* Ag3BS4 (Pmn21): r2SCAN Ag 4d electron count per atom (filled states) 9.7, silver 4d band centre (filled states only, Fermi level at zero) -3.78 eV, B 2p electron count per atom (filled states) 2.3, S 3p electron count per atom (filled states) 4.6, sulfur 3p band centre (filled states only, Fermi level at zero) -3.16 eV
* PrC₆N₉ (Cmcm, no. 63): r2SCAN (remark: 4f levels left out) calculated direct band gap deformation potential ∂E_g,dir/∂ln V -0.54 eV, modulus of hydrostatic compression 22.3 GPa
* Sr₂CoCmO₆ (P1̄, no. 2): r²SCAN+U shifted to the HSE06 gap calculated energy difference ΔE (absorption onset minus band gap) 0.14 eV, direct absorption onset at α = 10 μm⁻¹ 1.56 eV, direct contribution to the absorption coefficient at 589 nm 33 per μm, photovoltaic efficiency limit of a 0.5 μm film from direct optical transitions 29.1 %
* K2HfSnTe4 (P2/m): r²SCAN+rVV10 V_zz(Hf) -14.5 ×10²¹ V/m², η_Q(Hf) 0.06, Hf quadrupolar coupling constant C_Q (absolute value) 1180 MHz, max. NQR freq. (Hf) 253 MHz, V_zz(Sn) 2.09 ×10²¹ V/m², η_Q(Sn) 0.21